DFT results

1. zirconium(IV) oxide (ZrO2), thin (001)-oriented layer, roughly 8 Å in thickness, outermost O sites occupied by Se: PBE conduction band minimum below the vacuum level 4.99 eV
2. CrNbC2 (P-6m2, no. 187), (11-20) surface, 8.7 Å slab: PBEsol (remark: doubtful: it includes the strain energy of another functional's geometry) surface formation energy 2.92 J m⁻²
3. Ga5AlN6 (P31m, no. 157): PBEsol unit cell dimension a 5.488 Å, c-axis lattice parameter 5.156 Å
4. rutile rhodium(IV) oxide, neutral rhodium vacancy (VRh), supercell of 24 atoms, under oxygen-rich conditions: SevenNet-l3i5 (machine-learned potential) energy of formation 3.15 eV